Calculated properties

- amorphous mixed oxide of indium, gallium and zinc in the atomic proportions 3:1:1, O atom (bonded to 3 In and 1 Ga; 2.52 Å from the defect) at interstitial H (charge +1; as a hydroxyl; nearest metals In at 2.5 Å, Ga at 2.6 Å, In at 2.7 Å, In at 2.7 Å and In at 2.8 Å): r²SCAN (remark: not checked against measurements; a learned potential made the glass; without the cell's charged background, about 0.2 eV higher per unit of positive charge; with the core hole its sign may differ) initial-state chemical shift of the O 1s binding energy from its mean in the defect-free film 0.47 eV, initial-state ΔBE(O 1s) vs. the same atom without the defect 0.13 eV
- amorphous InGaZnO4, O atom (bonded to 1 In, 2 Ga and 1 Zn; 3.55 Å from the defect) at interstitial H (charge -1; as a hydroxyl; nearest metals Zn at 2.3 Å, Ga at 2.3 Å, In at 2.6 Å, Ga at 2.7 Å and Ga at 3.2 Å): r²SCAN (remark: not checked against measurements; a learned potential made the glass; it may ionize in a larger cell; metals trap two of the electrons, and in HSE06 such forms are almost never as stable as charge +1; includes a lasting rearrangement of the glass; without the cell's charged background, about 0.2 eV higher per unit of positive charge; with the core hole its sign may differ) initial-state chemical shift of the O 1s binding energy from its mean in the defect-free film -0.35 eV, initial-state ΔBE(O 1s) vs. the same atom without the defect -0.10 eV
- amorphous GaZnO_x (Ga/Zn = 5/1), O atom (bonded to 2 Ga and 1 Zn; 2.88 Å from the defect) at interstitial H (charge -1; as H on metal; nearest metals Ga at 1.7 Å, Ga at 2.0 Å, Ga at 2.5 Å, Zn at 2.9 Å and Ga at 3.1 Å): r²SCAN (remark: not checked against measurements; a learned potential made the glass; usually not the lowest form at this charge; without the cell's charged background, about 0.2 eV higher per unit of positive charge; with the core hole its sign may differ) initial-state chemical shift of the O 1s binding energy from its mean in the defect-free film -0.04 eV, initial-state ΔBE(O 1s) vs. the same atom without the defect -0.09 eV
- amorphous In-Ga-Zn oxide (In:Ga:Zn = 1:3:2), O atom (bonded to 2 In, 1 Ga and 1 Zn; 3.91 Å from the defect) at an O vacancy (charge +2; the missing O was bonded to 1 In and 2 Ga; nearest metals Ga at 2.2 Å, In at 2.6 Å, Ga at 3.0 Å, Zn at 3.4 Å and In at 3.5 Å): r²SCAN (remark: not checked against measurements; a learned potential made the glass; includes a lasting rearrangement of the glass; without the cell's charged background, about 0.2 eV higher per unit of positive charge; with the core hole its sign may differ) initial-state chemical shift of the O 1s binding energy from its mean in the defect-free film 0.40 eV, initial-state ΔBE(O 1s) vs. the same atom without the defect -0.07 eV